compound  symmetry  method  calculated energy gap [eV]
GeSi₃  P4̄m2  PBEsol  0.24